DFT results

Compound  Symmetry  Method  Ti 3d PDOS per atom integrated over occupied states  Normalized first moment of the occupied Ti 3d projected density of states about EF [eV]  In 5s PDOS per atom integrated over occupied states  Normalized first moment of the occupied In 5s projected density of states about EF [eV]  In 5p PDOS per atom integrated over occupied states  Normalized first moment of the occupied In 5p projected density of states about EF [eV]
InTi2  I4/mmm, no. 139  r²SCAN  2.9  -1.15  1.2  -6.05  2.6  -2.61